bare amorphous InGaZnO4, one impact of a neutral 5 eV H atom, incident along the normal, aimed at a point 0.1 Å from the highest In atom, on a line that passes 1.69 Å from O at the top and 0.10 Å from In 1.2 Å below the top, slab at 0 K by r²SCAN molecular dynamics (remark: one trajectory, not a mean; a learned potential made the glass) → maximum Ga recoil energy in the slab 0.01 eV, maximum Zn recoil energy in the slab 0.00 eV